First-principles data

DFT-r2SCAN predicts that orthorhombic Zn4Te3Se [Pmn2_1, #31] has a net spin moment of 0.00 μB per atom.

DFT-r2SCAN gives Cu2HfO4 [R-3m] (remark: the magnetic order is undecided) a net spin moment of 0.07 μB per atom.

r2SCAN+rVV10 predicts that orthorhombic AlHTe [Immm, #71] has a net spin moment of 0.00 μB per atom.

DFT-r2SCAN predicts that rhombohedral ScY3Si3 [R3c, #161] has a net spin moment of 0.00 μB per atom.

DFT-r2SCAN gives CaMgCoSnS4 [P21/m] a net spin moment of 0.00 μB per atom.

r2SCAN+rVV10 gives monoclinic Ga2Mg2PN5 [P2_1, #4] a net spin moment of 0.00 μB per atom.

DFT-r2SCAN gives Sc10ZrO2N10 [C2/m] a net spin moment of 0.00 μB per atom.

HSE06+D3 predicts that Cu2SiO3(SeO3) [P21/c] has a net spin moment of 0.00 μB per atom.

DFT-r2SCAN predicts that pyrochlore Ta2Cd2O7 has a net spin moment of 0.00 μB per atom.

r2SCAN+rVV10 gives monoclinic SnGaAg3O5 [P2_1/c, #14] a net spin moment of 0.00 μB per atom.

r2SCAN+rVV10 gives monoclinic WZr2Se7 [C2, #5] a net spin moment of 0.00 μB per atom.

r2SCAN+rVV10 predicts that monoclinic Hf4S5 [Cm, #8] has a net spin moment of 0.00 μB per atom.

r2SCAN+U+rVV10 predicts that triclinic Ta2CoO7 [P1, #1] (remark: the magnetic order is undecided) has a net spin moment of 0.00 μB per atom.

DFT-r2SCAN gives orthorhombic BeMgTe2 [Pna2_1, #33] a net spin moment of 0.00 μB per atom.

r2SCAN+rVV10 predicts that monoclinic Ru2P2S [P2_1, #4] has a net spin moment of 0.00 μB per atom.

r2SCAN+rVV10 gives orthorhombic Mo2PtCuS6 [C222_1, #20] (remark: the magnetic order is undecided) a net spin moment of 0.05 μB per atom.

DFT-r2SCAN predicts that Ni9Sn [Cmmm] (remark: the magnetic order is undecided) has a net spin moment of 0.52 μB per atom.

r2SCAN+rVV10 predicts that PdAuIn2 [Fm-3m] has a net spin moment of 0.00 μB per atom.

DFT-r2SCAN gives SnGe5Si [P-1] a net spin moment of 0.00 μB per atom.

HSEsol gives rhombohedral BaSb2Te4 [R-3m, #166] a net spin moment of 0.00 μB per atom.

r2SCAN+rVV10 gives LiAsSe2 [Pc] a net spin moment of 0.00 μB per atom.

DFT-r2SCAN predicts that Sc2RhO5 [Cc] (remark: the magnetic order is undecided) has a net spin moment of 0.10 μB per atom.

r2SCAN+rVV10 predicts that orthorhombic TaIrO5 [Cmmm, #65] (remark: the magnetic order is undecided) has a net spin moment of 0.01 μB per atom.

r2SCAN+rVV10 predicts that Zn3O2Se [Cmc21] has a net spin moment of 0.00 μB per atom.

DFT-r2SCAN predicts that ScGa3N4 [Pmn21] has a net spin moment of 0.00 μB per atom.

r2SCAN+U+rVV10 gives tetragonal CuO [I4_1/acd, #142] a net spin moment of 0.00 μB per atom.

r2SCAN+rVV10 gives orthorhombic SnZrS4 [Imma, #74] a net spin moment of 0.00 μB per atom.

DFT-r2SCAN gives cubic Zn3Rh4Ge [Im-3m, #229] a net spin moment of 0.00 μB per atom.

DFT-r2SCAN gives trigonal ZrGa2NiN4 [P31m, #157] a net spin moment of 0.00 μB per atom.

DFT-r2SCAN gives monoclinic Ta2NdRbO6 [Cm, #8] (remark: 4f moments left out) a net spin moment of 0.01 μB per atom.

r2SCAN+rVV10 gives monoclinic CuFeAsI [C2/m, #12] (remark: the magnetic order is undecided) a net spin moment of 0.62 μB per atom.

r2SCAN+rVV10 predicts that tetragonal SnZr2O6 [P4_2/mnm, #136] has a net spin moment of 0.00 μB per atom.